P-4m2 InGaP2(112) [zincblende (110)] on R-3m RbDyO2(10-11) by r2SCAN+rVV10 → interfacial work of separation 0.809 J/m2, shortest distance across the interface 1.85 angstrom, interface dipole 3.15 eV
TiC (100)/ZrMo$_2$ (110) stack by r2SCAN+rVV10 → interfacial work of separation 3.56 J/m2, shortest distance across the interface 2.10 angstrom, interfacial contact potential 0.593 eV
Al (100)/Sr$_2$ZnN$_2$ (001) stack, lattice match 2 by r2SCAN+rVV10 (remark: this method failed a lab check: work of separation) → interfacial work of separation 1.48 J/m2
P21/m HfTe3(001) on Imma Zn2SnO4(001) [spinel (100)] by r2SCAN+rVV10 (remark: this method failed a lab check: work of separation) → interfacial work of separation 0.433 J/m2
Na (110) bonded to SrO (001) by r2SCAN+rVV10 (remark: this method failed a lab check: a work of adhesion's change between two substrates) → interfacial work of separation 0.460 J/m2, work of adhesion (capped at twice the metal surface energy) 0.460 J/m2, equilibrium wetting angle θ$_{eq}$ 41.4 deg
P-1 In4Sn3O12(001) on R-3m NaYS2(0001) by r2SCAN+rVV10 → interfacial work of separation 0.886 J/m2, shortest distance across the interface 2.16 angstrom, interface dipole 2.69 eV
GaSe (0001) [P6$_3$/mmc]/Ba$_3$W$_2$O$_9$ (11-23) stack by r2SCAN+rVV10 → interfacial work of separation 0.233 J/m2, shortest distance across the interface 2.93 angstrom, interface dipole -0.0449 eV
Fm-3m Al(111) on P63/mmc MoTe2(0001) by r2SCAN+rVV10 (remark: this method failed a lab check: work of separation) → interfacial work of separation 0.457 J/m2
Bi$_2$Ti$_4$O$_{11}$ (100)/CaHCl (001) stack by r2SCAN+rVV10 → interfacial work of separation 0.132 J/m2, shortest distance across the interface 2.62 angstrom, interface dipole -0.845 eV
I-42d SiO2(110) on R-3m NaYS2(10-14) by r2SCAN+rVV10 → interfacial work of separation 1.35 J/m2, shortest distance across the interface 2.07 angstrom, interface dipole 3.89 eV
Cmc21 SrBi2Ta2O9(100) on Fd-3m Ge(100) by r2SCAN+rVV10 → interfacial work of separation 1.31 J/m2, shortest distance across the interface 1.84 angstrom, interface dipole 0.888 eV
TiO$_2$ (101) [I4$_1$/amd]/SrCO$_3$ (001) stack by r2SCAN+rVV10 → interfacial work of separation 0.787 J/m2, shortest distance across the interface 2.06 angstrom, interface dipole 2.10 eV
F-43m LuNiSb(110) on Fm-3m HfO2(110) by r2SCAN+rVV10 → interfacial work of separation 2.08 J/m2, shortest distance across the interface 2.07 angstrom, interface dipole 1.75 eV
CoAl$_2$O$_4$ (110)/SnO$_2$ (100) stack by r2SCAN+rVV10 → interfacial work of separation 2.16 J/m2, shortest distance across the interface 1.77 angstrom, interface dipole -0.252 eV
P-3m1 SrMg2Sb2(0001) on P4/nmm LaSF(101), fit 3 by r2SCAN+rVV10 → interfacial work of separation 0.720 J/m2, shortest distance across the interface 2.03 angstrom, interface dipole -0.353 eV
hexagonal CdS (10-10)/BaS$_3$ (101) stack, lattice match 2 by r2SCAN+rVV10 → interfacial work of separation 0.600 J/m2, shortest distance across the interface 2.64 angstrom, interface dipole 1.25 eV